Computed values

Calculations on the reaction Si-Si + H2O → Si-OH + H-Si of one molecule with one Si-Si bond in H12Si108 model of a-Si:H with 10% H (at one 2.43 Å bond picked for a low transition state and for a low product, with the attacked Si bonded to 4 Si, and the leaving Si to 4 Si at angles of 62°, 91° and 119° to the bond) with transition-state theory on r²SCAN+rVV10 (remark: not checked against measurements; a learned potential made the glass; some cells of the glass have a lower form; may be several orders of magnitude too high; the highest of 2 saddles; no tunnelling or back reaction) yield a log10 of the reaction rate per bond in s⁻¹ at 25 °C, in equilibrium with the gas at 1 bar of -7.0. With transition-state theory on r²SCAN+rVV10, we obtain for the reaction Si-N + NH3 → Si-NH2 + H-N of one molecule with one Si-N bond in amorphous Si4O5N2 (at one 1.81 Å bond picked for a low transition state, with the attacked Si bonded to 2 O and 2 N, and the leaving N to 3 Si at angles of 86° and 150° to the bond) (remark: not checked against measurements; a learned potential made the glass; other bonds change too; no tunnelling or back reaction) a log10 of the reaction rate per bond in s⁻¹ at 400 °C, in equilibrium with the gas at 1 bar of 2.9 and a log10 of the reaction rate per bond in s⁻¹ at 900 °C, in equilibrium with the gas at 1 bar of 3.8. Calculations on the reaction Al-O + NH3 → Al-NH2 + H-O of one molecule with one Al-O bond in amorphous Al2O3 (at one 1.83 Å bond picked for a low transition state, with the attacked Al bonded to 5 O, and the leaving O to 3 Al at angles of 118° and 148° to the bond) with transition-state theory on r²SCAN+rVV10 (remark: not checked against measurements; a learned potential made the glass; other bonds change too; may be several orders of magnitude too high; the search is unsure in glasses with a metal; includes a lasting rearrangement of the glass; no tunnelling or back reaction) yield a log10 of the reaction rate per bond in s⁻¹ at 25 °C, in equilibrium with the gas at 1 bar of -2.2. Calculations on the reaction Si-O + H2O → Si-OH + H-O of one molecule with one Si-O bond in Na2Si2O5 with an amorphous structure (at one 1.58 Å bond picked as typical, with the attacked Si bonded to 4 O, and the leaving O to 1 Si and 3 Na at angles of 92°, 108° and 132° to the bond) with transition-state theory on r²SCAN+rVV10 (remark: not checked against measurements; a learned potential made the glass; other bonds change too; the search is unsure in glasses with a metal; the attacked bond doesn't fully break; no tunnelling or back reaction) yield a log10 of the reaction rate per bond in s⁻¹ at 400 °C, in equilibrium with the gas at 1 bar of -2.6 and a log10 of the reaction rate per bond in s⁻¹ at 900 °C, in equilibrium with the gas at 1 bar of 0.5. With transition-state theory on r²SCAN+rVV10, we obtain for the reaction Si-H + NH3 → Si-NH2 + H2 of one molecule with one Si-H bond in Si36N22C28H54 model of a-SiCN:H at 39 at% H (at one 1.49 Å bond picked as typical, with the attacked Si bonded to 2 H and 2 C, and the leaving H to 1 Si) (remark: not checked against measurements; the glass is a bond-switching model; includes a lasting rearrangement of the glass; no tunnelling or back reaction) a log10 of the reaction rate per bond in s⁻¹ at 400 °C, in equilibrium with the gas at 1 bar of -8.0 and a log10 of the reaction rate per bond in s⁻¹ at 900 °C, in equilibrium with the gas at 1 bar of -2.2. With transition-state theory on r²SCAN+rVV10, we obtain for the reaction P-O + H2O → P-OH + H-O of one molecule with one P-O bond in amorphous Si28B6P4O75 (BPSG, 3 B : 2 P : 14 Si) (at one 1.56 Å bond picked as typical, with the attacked P bonded to 4 O, and the leaving O to 1 P and 1 Si at an angle of 147° to the bond) (remark: not checked against measurements; the glass is a bond-switching model; other bonds change too; the highest of 2 saddles; the H passes by way of another atom; a higher saddle may lie on the way; no tunnelling or back reaction) a log10 of the reaction rate per bond in s⁻¹ at 400 °C, in equilibrium with the gas at 1 bar of -3.1 and a log10 of the reaction rate per bond in s⁻¹ at 900 °C, in equilibrium with the gas at 1 bar of 0.4. With transition-state theory on r²SCAN+rVV10, we obtain for the reaction Si-O + NH3 → Si-NH2 + H-O of one molecule with one Si-O bond in MgSiO3 with an amorphous structure (at one 1.63 Å bond picked as typical, with the attacked Si bonded to 4 O, and the leaving O to 2 Si at an angle of 125° to the bond) (remark: not checked against measurements; a learned potential made the glass; other bonds change too; the search is unsure in glasses with a metal; rough, as the saddle's unstable mode wasn't resolved; no tunnelling or back reaction) a log10 of the reaction rate per bond in s⁻¹ at 400 °C, in equilibrium with the gas at 1 bar of -16.6 and a log10 of the reaction rate per bond in s⁻¹ at 900 °C, in equilibrium with the gas at 1 bar of -7.4.